Computed values

formula, symmetry, theory, average volume per atom [Å³/atom]
La3Si2, P4/mbm, DFT (r2SCAN), 28.2